Computed values

formula; space group; system; method; E_surf [J/m2]
Cu2KNaTe2; P-3m1; (11-20) face, 8.8-Å-thick slab; MACE-MPA-0 (machine-learned potential); 0.36